Simulation summary

An atomically thin sheet of VTiO4 (+1.6% in-plane biaxial strain) was studied in DFT (PBE), where its calculated band gap E_g equals 0.00 eV.
Within PET-OMat-S (machine-learned potential), Ti2AgIn (P4mm) (remark: doubtful: the cell is unstable against strain in DFT) is found to have a K_0 of 96 GPa.
Within TPSS, LaSnAlTiO6 (F-43m) is found to have an effective mass of electrons of 1.42 m0.
Pb3SiC2 (P3m1) was studied in DFT-LDA, where its near-Fermi-level density of states (DOS, window half-width ≈ 0.2 eV) equals 0.303 states/eV per atom.
An atomically thin sheet of SnSSe was studied in r2SCAN meta-GGA (remark: doubtful), where its electron affinity χ equals 5.44 eV.
InY3S3Se3 (R3m) was studied in PBE+D3(BJ), where its formation energy per atom equals -1.63 eV atom⁻¹.
InHg (R-3m) (-2.4% (0001) biaxial strain) was studied in DFT (PBEsol), where its near-Fermi-level density of states (DOS, window half-width ≈ 0.2 eV) equals 0.390 states/eV per atom, its mean magnitude of the group velocity on the Fermi surface equals 13.17 10⁵ m/s, its elastic strain energy equals 5.852 meV atom⁻¹ and its average of the two in-plane principal stresses (tension taken as positive) equals -1.644 GPa.
HfSn3O8 (C222) was studied in r2SCAN+D3(BJ)-ATM (remark: doubtful), where its m_h* (harmonic average over directions) equals 2.665 m0.
MnZnS2 (Cm) (+1.5% biaxial strain in the (001) plane) was studied in DFT (PBEsol), where its m_h* (harmonic average over directions) equals 1.269 m0, its largest on-site spin moment equals 4.024 Bohr magnetons, its elastic strain energy equals 2.641 meV atom⁻¹ and its average of the two in-plane principal stresses (tension taken as positive) equals 1.517 GPa.
Within r2SCAN meta-GGA, β-AlCo is found to have a near-Fermi-level density of states (DOS, window half-width ≈ 0.2 eV) of 0.355 states/eV per atom and a mean magnitude of the group velocity on the Fermi surface of 3.292 10⁵ m/s.
Within rev-vdW-DF2, moschelite (HgI) (I4/mmm) (+1.5% uniaxial strain along [100], other dimensions held) is found to have an elastic strain energy of 0.266 meV atom⁻¹ and a σ (uniaxial, tension positive) of 0.181 GPa.
Within HSE06@PBE, Hf2Si3C5 (P3m1) is found to have a calculated lowest direct bandgap of 2.110 eV.
HfBa2Si2O8 (P4bm) was studied in r2SCAN+rVV10, where its effective mass of electrons equals 0.50 m0.
Within DFT (PBEsol), AlIn4P2Sb3 (Cm) (constrained to the In4AlAs2Sb3 lattice) is found to have a mean NN distance of 2.677 Å and an average distance from the P site to its 4 nearest neighbors of 2.629 Å.
Within DFT (PBE), Ti2V2Si3Pd (Pm) is found to have a mass density of 5.458 g/cm^3, a mean NN distance of 2.473 Å, a lattice parameter along the a axis of 5.139 Å, a length of lattice vector b of 3.625 Å, a length of lattice vector c of 6.350 Å and a β angle of the conventional unit cell of 93.25 °.
Within MACE-MPA-0 (machine-learned potential), GaInSc2O6 (P-3m1) is found to have a formation energy per atom of -2.63 eV atom⁻¹.